In the lab, unstrained BeS (F-43m) shows a band gap of 5.5 eV. With PBEsol+D3(BJ), we obtain for B3 beryllium monosulfide (+2% biaxial strain in the (001) plane) a computed band gap of 2.6 eV.

With HSE06, we obtain for manganese ditelluride (space group #166) (-2.4% biaxial strain in the (0001) plane) a computed band gap of 0.0 eV.

Calculations on Pt5InGe (space group #123) (+1.5% biaxial strain in the (001) plane, other dimensions held) with HSE06 yield a computed band gap of 0.0 eV.

With HSE06, we obtain for TaNbMo2 (space group #47) (-2% biaxial strain in the (010) plane) a computed band gap of 0.0 eV.